First-principles data

At the PBEsol level, monoclinic Fr₆H₂BrF₃ (Cm, monoclinic) shows a mean atomic volume of 33.0 Å3/atom.

According to optB88-vdW, tetragonal Ti₂Zr₃Mg (P4/mmm, tetragonal) has a DOS within ~0.4 eV of EF of 1.150 states/eV per atom.

At the r2SCAN level, Ag substituting for Cd (site 3 of 4) in Cd4HgZnSe6 (P3m1) (1 in 16) (remark: doubtful: the moment doesn't fit the electron count, so bands are partly filled on this k-mesh) shows a cell spin magnetic moment of 0.556 μB and a largest local magnetic moment (spin contribution) of 0.076 μB.

According to SevenNet-l3i5 (machine-learned potential), a (110) slab of tetragonal Cd₂OS (I-42d, tetragonal) (d_slab = 7.7 Å) has a surface energy per unit area of 0.47 J/m².

According to SCAN+rVV10, triclinic In₄MnMgSe₅S₃ (P1, triclinic) has a net spin moment of 0.36 μ_B/atom.

According to PBEsol, orthorhombic Li₅Ni₇ (Pmm2, orthorhombic) has a DOS within ~0.4 eV of EF of 1.022 states/eV per atom, a spin polarization P close to the Fermi level of -30.43 % and a largest local magnetic moment (spin contribution) of 0.414 μB.

According to PBEsol, orthorhombic Sn₃CSi₁₂ (Fmm2, orthorhombic) has a mean atomic volume of 20.6 Å3/atom.

At the r2SCAN level, a neutral Sc vacancy (VSc) (next to 4 Au, 4 Rh and 6 Sc) in tetragonal Au₂RhSc₃ (P4/mmm, tetragonal) (calculated in a cell of 24 atoms) shows an average outward displacement of the defect's nearest neighbors of -0.030 angstrom and a maximum displacement of a host atom from its unrelaxed position of 0.447 angstrom.